According to r2SCAN, SnGeTiSiO8 (Imm2) has a direction-averaged hole mass m_h (harmonic mean) of 1.551 m_e.

At the PBE+U level, a freestanding sheet of VOCl shows a maximum spin magnetic moment on a single atom of 1.852 Bohr magnetons.

At the PBEsol level, wurtzite AlN (P63mc) (at 2.5 GPa) shows a relative change in volume ΔV/V_0 of -1.205 %.

According to PBEsol, Na2TaNbO6 (R-3) (remark: without LO-TO splitting) has a highest phonon wavenumber at q = 0 (without LO–TO splitting) of 924 cm^-1.